Compound & Space group & Case & Method & Remark & Result \\
\hline
hydroxylated m-HfO$_2$($\bar{1}$11) slab with 2.3 singly coordinated and 2.3 bridge-bonded OH groups per nm² of surface & - & C atom (bonded to 2 H, O and C; one of 3 alike) of intact adsorbed (3-aminopropyl)triethoxysilane, areal coverage of 0.76 per square nanometer & PBEsol ΔSCF on r2SCAN+rVV10 geometries & not checked against measurements; partly dissociated, with a bond stretched by over 18%; a bond of the surface opens & core-level C 1s binding-energy shift (relative to C bonded to 2 H, O and C in gaseous APTES) -0.65 eV \\
AlN(0001) with 3/4 ML of F (1 ML = one per top-layer Al atom) & - & C atom (bonded to 3 H and C) of intact adsorbed EtOH, areal coverage of 1.00 per square nanometer & PBEsol ΔSCF on r2SCAN+rVV10 geometries & not checked against measurements; the slab has an unscreened polarization field; a bond of the surface opens & core-level C 1s binding-energy shift relative to C bonded to 3 H and C in gaseous EtOH -0.07 eV \\
Co(0001) (clean surface) & - & C atom (in C6H14N; bonded to 3 H and C; one of 4 alike) of the adsorbed product of the step SiH3(NiPr2) → SiH3* + NiPr2*, areal coverage of 1.19 per square nanometer & RPBE ΔSCF on r2SCAN+rVV10 geometries & not checked against measurements; the product may have lower forms & C 1s binding energy shift with respect to C bound to 3 H and another C in gaseous SiH$_3$(NiPr$_2$) (adsorbate-free surface's work function added) -1.00 eV \\
single Mg adatom at a type-A step edge (square microfacet) of Os(0001) & - & - & transition-state theory on PBEsol with r2SCAN+rVV10's prefactor & the same calculation in r2SCAN+rVV10 missed its lab check on barriers; only a scale, as the barrier is under 3 kT & terrace hopping rate per path at 25 °C 1.5e+11 s⁻¹; terrace hopping rate per path at 100 °C 2.6e+11 s⁻¹; terrace hopping rate per path at 250 °C 5e+11 s⁻¹; terrace hopping rate per path at 400 °C 7.2e+11 s⁻¹ \\
low-cristobalite SiO$_2$(101) (single-silanol coverage: 4.9 nm⁻²) & - & band of the symmetric In-O stretch of OH bonded to In (mixed with the bend of OH bonded to In and Si; one mode per cell) at the reacting site before the step In-O-H* + HfCl4 → In-O-HfCl3* + HCl (earlier: InMe3 binds at O-H and loses Me as CH4, then H2O replaces the grafted group's Me with OH, releasing CH4 (twice)), 1.6 nm² surface cell & rev-vdW-DF2 & - & bond length averaged over the stretching bonds 2.030 angstrom \\
a-InGaZnO (In:Ga:Zn = 4:2:3) & - & O atom (bonded to 2 In and 1 Ga; 2.91 Å from the defect) at an O vacancy with one H 2.2 Å away (charge -1; as H on metal; the missing O was bonded to 2 In and 2 Ga; the metals nearest to the vacant site are In at 1.5 Å, Zn at 1.7 Å, In at 2.3 Å, Ga at 2.8 Å and Ga at 3.7 Å) & LAK on r2SCAN geometries & such values missed their lab check; a learned potential made the glass; metals trap two of the electrons, and in HSE06 such forms are almost never as stable as charge +1 & nuclear quadrupole coupling constant C_Q of ¹⁷O 4.47 MHz \\
N2H4 adsorbed on Mo(110) precovered with 1.7 C6H6 per nm² & - & 1.75 nm² cell & rev-vdW-DF2 & - & total net Bader charge summed over the adsorbate atoms -0.03 e; work-function difference between the surface with and without the adsorbate -0.41 eV; ω$_{max}$ of the adsorbate (harmonic) 3322 cm-1 \\
diffusion of the interstitial O along the (211) twin boundary in C11b MoSi2 & - & - & RPBE & not checked against measurements & segregation energy referenced to the identical defect in bulk MoSi$_2$ (negative values favor segregation) -1.91 eV \\
wurtzite GaN & P63mc & Al on Ga's site next to Be on Ga's site, net spin 1 μB at charge 0 and 0 μB at charge -1 & HSE06 + one-dimensional multiphonon theory & from an extrapolated curve; other routes probably dominate; such values missed their lab check badly, and real capture can be far faster & direct non-radiative multiphonon capture cross-section for holes at room temperature, defect initially in charge state -1 8.3e-18 cm²; direct non-radiative multiphonon capture cross-section for holes at 150 K, defect initially in charge state -1 5.5e-18 cm²; direct non-radiative multiphonon capture cross-section for holes at 450 K, defect initially in charge state -1 1.1e-17 cm²; hole trapping coefficient at room temperature via direct multiphonon emission, trap charge state -1 prior to capture 8.3e-11 cm³/s; apparent activation energy E$_σ$ for hole capture at charge -1, from the cross-section near 300 K 0.02 eV \\
amorphous In-Ga-Zn oxide (In:Ga:Zn = 4:1:1) & - & Zn atom (neighbours O at 1.82, 1.90 and 1.92 Å; nearest metal In at 3.01 Å; 2.4 Å from the defect) at an O vacancy (charge +2; the missing O was bonded to 2 In and 1 Zn; nearest metals In at 2.3 Å, Zn at 2.4 Å, In at 2.6 Å, Zn at 2.9 Å and In at 3.1 Å) & r2SCAN ΔSCF & not checked against measurements; a learned potential made the glass; without the cell's charged background, about 0.2 eV higher per unit of positive charge & ΔE$_B$(Zn 2p) with respect to the pristine-film Zn average 0.59 eV \\
clean Ge(111)-(2×2) adatom reconstruction & - & reaction SiH3Cl(g) → SiH3* + Cl* (dissociative adsorption; SiH3 goes to the Ge rest atom and Cl to the Ge adatom) at an adatom and the nearest rest atom (bare Ge and bare Ge), 1.66 nm² supercell & transition-state theory on r2SCAN+rVV10 & this method missed its lab check on barriers & common logarithm of the barrier-crossing frequency per free site, in s⁻¹, from the gas at 1 Torr and 300 °C 0.8; common logarithm of the barrier-crossing frequency per free site, in s⁻¹, from the gas at 1 Torr and 400 °C 0.9; common logarithm of the barrier-crossing frequency per free site, in s⁻¹, from the gas at 1 Torr and 500 °C 1.0; log10 of the rate coefficient in s⁻¹ for crossing the barrier out of the adsorbed state at 300 °C 8.0; log10 of the rate coefficient in s⁻¹ for crossing the barrier out of the adsorbed state at 400 °C 8.4; log10 of the rate coefficient in s⁻¹ for crossing the barrier out of the adsorbed state at 500 °C 8.7 \\
glassy Ga$_2$O$_3$ & - & O atom (bonded to 3 Ga; 2.32 Å from the defect) at interstitial H (charge -1; as H on metal; nearest metals Ga at 1.5 Å, Ga at 2.6 Å, Ga at 3.4 Å, Ga at 3.4 Å and Ga at 3.5 Å) & HSE06 on r2SCAN geometries & such values missed their lab check; a learned potential made the glass; usually not the lowest form at this charge & nuclear quadrupole coupling constant C_Q of ¹⁷O 6.80 MHz \\
N on O's site near the interface of amorphous Al2O3 on amorphous InGaZn4O7 & - & 6.4 Å into the amorphous InGaZn4O7 from interface 1 & HISS & one site in one model; a metastable level in HSE06; includes a wider rearrangement of the stack; the same calculation in HSE06 missed its lab check & thermodynamic charge-state transition energy (+4/+3) measured from the valence band top of amorphous InGaZn$_4$O$_7$ 1.66 eV; thermodynamic charge-state transition energy (+3/+2) measured from the valence band top of amorphous InGaZn$_4$O$_7$ 1.66 eV \\
a-InGaZnO (In:Ga:Zn = 3:2:1) & - & O atom (bonded to 3 In and 1 Ga; 2.51 Å from the defect) at interstitial H (charge -1; as a hydroxyl; nearest metals Ga at 2.3 Å, In at 2.3 Å, In at 2.6 Å, In at 2.9 Å and Ga at 2.9 Å) & r2SCAN & not checked against measurements; a learned potential made the glass; it may ionize in a larger cell; metals trap two of the electrons, and in HSE06 such forms are almost never as stable as charge +1; without the cell's charged background, about 0.2 eV higher per unit of positive charge; with the core hole its sign may differ & initial-state contribution to the O 1s binding energy shift from the average over O atoms in the defect-free film -0.12 eV; ΔE$_B$(O 1s, initial state) with respect to the same site in the defect-free cell -0.07 eV \\
ordered Ga$_{0.125}$Al$_{0.875}$N & Cm & vanadium substituting for gallium, ordered phase of the alloy & r2SCAN & - & nearest-neighbour distance d$_{NN}$ of V (neighbour: N), charge +2 1.84 angstrom; Δr(V) from the lattice site, q = +2 0.02 angstrom; nearest-neighbour distance d$_{NN}$ of V (neighbour: N), charge +1 1.89 angstrom; Δr(V) from the lattice site, q = +1 0.05 angstrom; nearest-neighbour distance d$_{NN}$ of V (neighbour: N), charge 0 1.97 angstrom; Δr(V) from the lattice site, q = 0 0.06 angstrom \\
S diffusion in Ru (bulk) & - & - & PBEsol & the same calculation in r2SCAN missed its lab check & excess energy of S on a substitutional site over the most favorable S configuration there 0.00 eV; relative energy of the substitutional S–vacancy pair on Ru sites, referenced to the most stable S state there 2.05 eV; energy of interstitial or interstitialcy S above the most favourable S configuration there 2.24 eV \\